LAK on r²SCAN geometries run on a-In–Ga–Zn–O with cation ratio In:Ga:Zn = 1:1:2, O atom (bonded to 1 In and 3 Zn; 3.35 Å from the defect) at an O vacancy with one H 2.4 Å away (charge -1; as H on metal; the missing O was bonded to 1 In, 1 Ga and 2 Zn; the metals nearest to the vacant site are Zn at 1.5 Å, Zn at 1.6 Å, In at 2.0 Å, Ga at 3.0 Å and Ga at 3.6 Å) (remark: such values missed their lab check; a learned potential made the glass; it may ionize in a larger cell; metals trap two of the electrons, and in HSE06 such forms are almost never as stable as charge +1; includes a lasting rearrangement of the glass) finished: C_Q(¹⁷O) = 1.66 MHz
transition-state theory on rev-vdW-DF2//r²SCAN+rVV10 run on α-quartz SiO2(0001) slab at a geminal hydroxyl coverage of 9.7 OH/nm², etch step (*O)2SiCl2 + HCl(g) + H2O(g) → (*O)SiCl3 + *OH + H2O(g) (HCl breaking the Si-O back bond, with H2O as the proton's relay), simulation cell of 1.44 nm² (remark: r2SCAN+rVV10 missed its lab check on barriers; a lower path may exist; a proton is already shared or passed in the adsorbed state) finished: log10 of the rate constant in s⁻¹ for reaction from the adsorbed state at 25 °C = -24.8, log10 of the rate constant in s⁻¹ for reaction from the adsorbed state at 250 °C = -9.4, log10 of the rate constant in s⁻¹ for reaction from the adsorbed state at 600 °C = -1.1